Task: estimate the DFT-PBEsol result for a (110) slab of Fr$_{2}$Pd$_{3}$Te$_{4}$ [Fmmm, #69] (slab thickness = 11.9 Å).
Answer: surface energy 0.6 J/m²

Task: estimate the DFT-HSE06 result for a (10$\bar{1}$0) slab of ScMoO$_{2}$ [R$\bar{3}$m, #166] (slab thickness = 8.7 Å) (remark: doubtful: it includes the strain energy of another functional's geometry).
Answer: surface energy 0.5 J/m²

Q: What does r2SCAN+SOC give for a (001) slab of Nb$_{10}$Mo [C2/m, #12] (slab thickness = 6.2 Å) (remark: doubtful: it includes the strain energy of another functional's geometry)?
A: The surface energy is 2.6 J/m².

Task: estimate the DFT-PBEsol result for a (111) slab of CrIr$_{3}$ [Pm$\bar{3}$m, #221] (slab thickness = 6.5 Å) (remark: doubtful).
Answer: surface energy 2.8 J/m²

Q: What does HSE12s give for a (10$\bar{1}$0) slab of Sc$_{4}$RhPt$_{2}$Zn [R$\bar{3}$m, #166] (slab thickness = 4.0 Å) (remark: doubtful: it includes the strain energy of another functional's geometry)?
A: The surface energy is 1.5 J/m².

Task: estimate the PET-MAD-S 1.6+D3(BJ) (machine-learned potential) result for a (11$\bar{2}$0) slab of KClF$_{2}$ [R$\bar{3}$m, #166] (slab thickness = 8.6 Å).
Answer: surface energy 0.2 J/m²

Q: What does HISS give for a (010) slab of ordered Hg$_{0.5}$Zn$_{0.5}$Se [Cm, #8] (slab thickness = 4.1 Å) (remark: doubtful: it includes the strain energy of another functional's geometry)?
A: The surface energy is 0.2 J/m².

Task: estimate the DFT-HSE06 result for a (101) slab of Sc$_{4}$HfNi$_{5}$ [P4/mmm, #123] (slab thickness = 9.2 Å) (remark: doubtful: it includes the strain energy of another functional's geometry).
Answer: surface energy 1.8 J/m²

Q: What does MEAM (force field) give for a (100) slab of VPd$_{7}$ [I4/mmm, #139] (slab thickness = 5.8 Å)?
A: The surface energy is 2.0 J/m².

Q: What does DFT-HSE06 give for a (100) slab of TiNi$_{2}$Cu [Pmmn, #59] (slab thickness = 6.3 Å) (remark: doubtful: it includes the strain energy of another functional's geometry)?
A: The surface energy is 1.9 J/m².

Q: What does optB88-vdW give for a (001) slab of ZrPdIn$_{2}$ [Cmcm, #63] (slab thickness = 3.5 Å) (remark: doubtful: it includes the strain energy of another functional's geometry)?
A: The surface energy is 1.4 J/m².

Task: estimate the SevenNet-0 (machine-learned potential) result for the (010) surface of Ca2LaTaO6 [C2/m] (8.8 Å film) (remark: doubtful: the cells may differ in a second way, such as a distortion that only some of them made, so their differences needn't come from the stated change).
Answer: surface energy 1.1 J/m²

Task: estimate the r2SCAN+rVV10 result for the (11-20) surface of CoPt2Cu [R3m] (8.0 Å film) (remark: doubtful: it includes the strain energy of another functional's geometry).
Answer: surface energy 2.4 J/m²

Q: What does DFT (LDA) give for a (10$\bar{1}$0) slab of CoSn [P6$_{3}$/mmc, #194] (slab thickness = 10.0 Å) (remark: doubtful: it includes the strain energy of another functional's geometry)?
A: The surface energy is 1.7 J/m².

Q: What does DFT-HSE06 give for a (100) slab of SrPdNiAl$_{5}$ [Imm2, #44] (slab thickness = 10.1 Å) (remark: doubtful: it includes the strain energy of another functional's geometry)?
A: The surface energy is 1.4 J/m².

Q: What does HISS give for a (11$\bar{2}$0) slab of Mo$_{4}$InGeC$_{2}$ [P$\bar{6}$m2, #187] (slab thickness = 7.8 Å) (remark: doubtful: it includes the strain energy of another functional's geometry)?
A: The surface energy is 2.2 J/m².

Q: What does DFT-r2SCAN give for a (110) slab of TaW$_{4}$Mo$_{5}$ [P4/mmm, #123] (slab thickness = 8.9 Å)?
A: The surface energy is 3.2 J/m².

Q: What does MACE-MPA-0 (machine-learned potential) give for the (110) surface of HfZrRuRh [F-43m] (6.9 Å film)?
A: The surface energy is 1.6 J/m².

Task: estimate the PET-OMat-S (machine-learned potential) result for the (110) surface of PrAu2In [Fm-3m] (5.0 Å film).
Answer: surface energy 0.8 J/m²

Q: What does HSEsol give for a (001) slab of YAgSe$_{2}$ [P$\bar{4}$2$_{1}$m, #113] (slab thickness = 12.8 Å) (remark: doubtful: it includes the strain energy of another functional's geometry)?
A: The surface energy is 0.5 J/m².

Task: estimate the DFT-HSE06 result for a (100) slab of Cs$_{2}$PdHgCl$_{6}$ [I4/mmm, #139] (slab thickness = 3.7 Å).
Answer: surface energy 0.2 J/m²

Task: estimate the DFT-PBEsol result for a (101) slab of Ca$_{4}$AlSn$_{3}$ [I4/mcm, #140] (slab thickness = 8.0 Å).
Answer: surface energy 0.9 J/m²

Q: What does PET-OMat-S (machine-learned potential) give for a (110) slab of MnFe$_{2}$Ge [F$\bar{4}$3m, #216] (slab thickness = 4.0 Å)?
A: The surface energy is 1.6 J/m².

Task: estimate the DFT-PBEsol result for the (100) surface of Pb2SnS3 [Pmmn] (12.4 Å film).
Answer: surface energy 0.3 J/m²